Computed values

Pd$_{3}$Se (Cmcm), (100) face, 3.8 Å slab by r2SCAN => mean NN distance 2.363 Å, distance between the top and bottom atomic planes of the slab 2.772 Å, separation of the closest pair of atoms 2.359 Å
RbLiPbCl$_{6}$ (P312), (11$\bar{2}$0) face, 6.6 Å slab by HSE06 => mean NN distance 2.504 Å, distance between the top and bottom atomic planes of the slab 7.755 Å, separation of the closest pair of atoms 2.349 Å
Ir2B3 (P63/mmc), (10-10) surface, 8.0 Å film by r2SCAN => mean NN distance 2.049 Å, distance between the top and bottom atomic planes of the slab 6.043 Å, separation of the closest pair of atoms 1.886 Å
AuGaSe$_{2}$ (I$\bar{4}$2m), (101) face, 10.3 Å slab by HSE06 => mean NN distance 2.396 Å, distance between the top and bottom atomic planes of the slab 9.563 Å, separation of the closest pair of atoms 2.297 Å
AgCd$_{2}$GaSe$_{4}$ (Cm), (010) face, 6.3 Å slab by HSE06 => mean NN distance 2.479 Å, distance between the top and bottom atomic planes of the slab 4.843 Å, separation of the closest pair of atoms 2.323 Å
Nb8Au (I4/mmm), (100) surface, 19.3 Å film by r2SCAN => mean NN distance 2.792 Å, distance between the top and bottom atomic planes of the slab 17.90 Å, separation of the closest pair of atoms 2.629 Å
PdZnF6 (R-3), (11-20) surface, 5.0 Å film by r2SCAN => mean NN distance 1.911 Å, distance between the top and bottom atomic planes of the slab 4.257 Å, separation of the closest pair of atoms 1.866 Å
Ir$_{2}$Co, (110)-oriented film, t$_{film}$ ≈ 9 Å, surface ∥ parent {100}_cubic, outermost Co → Rh by PBEsol => mean NN distance 2.569 Å, separation of the outermost nuclei along the surface normal 7.546 Å, distance from a substituent to the closest unsubstituted atom of the slab 2.579 Å